DFT results

Q: What does DFT-PBEsol give for the (001) surface of FeB (Cmcm, no. 63) (7.4 Å film)?
A: The avg. NN distance rNN is 1.932 Å, the slab thickness d between the centres of the outermost atoms is 5.835 Å and the smallest interatomic separation is 1.780 Å.

Q: What does DFT-PBEsol give for the (11-20) surface of RuCo3Ni2 (P3m1, no. 156) (3.8 Å film)?
A: The magnetic moment is 1.15 μB/atom.

Task: estimate the SevenNet-l3i5+D3(BJ) (machine-learned potential) result for a neutral missing F atom (site 1 of 3) in Mg3ZnF8 (Immm, no. 71) (36-atom cell, from the pure elements).
Answer: formation enthalpy 6.70 eV

Task: estimate the DFT-PBEsol result for the (010) surface of In2GaSb2As (Cm, no. 8) (9.0 Å film).
Answer: IP 4.64 eV

Q: What does DFT-PBEsol give for a free-standing 2D crystal of NbSSe (remark: doubtful)?
A: The electronic density of states near the Fermi level (within about 0.4 eV) is 0.685 states/eV per atom.

Q: What does DFT (LDA) give for a free-standing 2D crystal of Janus PtSSe (P3m1, no. 156) (2 layers)?
A: The calculated min. direct gap is 0.849 eV.

Q: What does PET-MAD-S 1.6+D3(BJ) (machine-learned potential) give for InGaSe2 (R3m, no. 160)?
A: The bulk modulus B0 is 32 GPa.

Task: estimate the DFT-PBEsol result for the (110) surface of CuAu-type NaBi (7.2 Å film).
Answer: avg. NN distance rNN 3.361 Å, slab thickness d between the centres of the outermost atoms 5.495 Å and smallest interatomic separation 3.320 Å

Q: What does DFT (LDA) give for the (100) surface of WTiO4 (I-4m2) (3.9 Å film)?
A: The electronic density of states near the Fermi level (within about 0.2 eV) is 0.507 states/eV per atom.

Q: What does DFT-PBE give for the (110) surface of Ba2AgSb (Fm-3m, no. 225) (5.9 Å film)?
A: The conduction band minimum below the vacuum level is 2.60 eV.

Task: estimate the optB88-vdW result for WMoSe3Te (Pmc2_1, no. 26).
Answer: calculated min. direct gap 1.157 eV

Q: What does DFT-PBE give for VWSi4 (C2/m, no. 12)?
A: The smallest interatomic separation is 2.570 Å.